Computed values

* MnNb in Cmmm, #65, (010) slab, film 8.9 angstroms in thickness: LDA work function 4.25 eV
* MgCdZn4O6 in P3m1, neutral Zn vacancy (site 2 of 4), 36-atom cell: PBEsol (remark: doubtful: the moment doesn't fit the electron count, so bands are partly filled on this k-mesh) total spin magnetic moment of the cell 1.546 Bohr magnetons, largest atomic spin magnetic moment 0.216 Bohr magnetons
* IrTiO4 in P21/c, #14, (010) slab, film 9.7 angstroms in thickness: PBEsol mean density of states in a window of roughly ±0.2 eV centred on EF 0.368 states/eV per atom
* BiLi3 in Immm, #71: HSE06@PBE calculated bandgap 0.80 eV; vs experiment: BiLi3 (Fm-3m): band gap = 0.7 eV (thermal gap)